Simulation summary

tetragonal KInTe₂ (space group I4/mcm, #140), same cell size and shape as TlInTe₂ by DFT (PBEsol) => hole mass (harmonic mean over directions) 0.537 m_e